DFT results

At the HSE06 level, a (100)-oriented surface of TaRhNiCu in I-4m2 (5.7 Å thick) (remark: doubtful: it includes the strain energy of another functional's geometry) shows a specific surface energy of 2.7 J m⁻². According to HSE06, a (100)-oriented surface of Ni2GaGe2 in Pmmn (6.0 Å thick) has a WF of 4.8 eV. According to HSE06, a (001)-oriented surface of TiNb2Mo6 in P-1 (15.1 Å thick) has a D(E) averaged from about 0.2 eV below to about 0.2 eV above E_F of 0.602 states/eV per atom. At the PBEsol level, KBaSb in P63/mmc shows a cell volume per atom of 37 Å³/atom.